DFT results

[r²SCAN] Sn2CaBa (P21/m, #11): formation energy per atom = -0.78 eV/atom
[r²SCANh] GaBe8Zn3Te12 (P1, #1): formation energy per atom = -0.47 eV/atom
[r²SCAN] W2InO6 (Ima2, #46): formation energy per atom = -2.03 eV/atom
[r²SCAN] Zr12YC8O8 (R-3m, #166): formation energy per atom = -2.10 eV/atom
[BEEF-vdW] Sr3NaSbO6 (R-3c, #167): formation energy per atom = -2.39 eV/atom
[r²SCAN+U] Fe5O7 (Cm, #8): formation energy per atom = -1.54 eV/atom
[r²SCAN+U] VMg2O4 (I41/amd, #141): formation energy per atom = -2.79 eV/atom
[r²SCAN+U] Cr2NiO7 (Pa-3, #205): formation energy per atom = -1.53 eV/atom
[r²SCAN+rVV10] Zn3Hg3Se4S2 (Fdd2, #43): formation energy per atom = -0.54 eV/atom
[vdW-DF-cx] Rh2Rb3I9 (P63/mmc, #194): formation energy per atom = -0.79 eV/atom
[r²SCAN] N3H12KSn4F12 (R3, #146): formation energy per atom = -1.61 eV/atom
[HSE06] WZnNa4N4 (I222, #23): formation energy per atom = -0.29 eV/atom